r²SCAN ΔSCF on r²SCAN+rVV10 geometries run on pristine molybdenum (110) substrate, surface Mo atom (bonded to 10 Mo, and to N of the adsorbate; 0.1 Å above the adsorbate-free surface's top heavy atom; one of 3 alike) beside the adsorbed product of the step NMe2* → NMe* + CH3* (earlier: NMe2 is adsorbed alone), θ = 0.89 nm⁻² (remark: its lab check passed, but had no case like this; the product may have lower forms) finished: Mo 3d5/2 core-electron binding energy (CEBE) from E_F on a scale anchored to one measured line = 227.87 eV, Mo 3d5/2 relative binding energy (substrate line set to zero) = -0.02 eV, Mo 3d5/2 CLS in the initial-state approximation, relative to the substrate peak = 0.09 eV, core-hole screening contribution to the Mo 3d5/2 BE shift relative to the substrate signal = -0.11 eV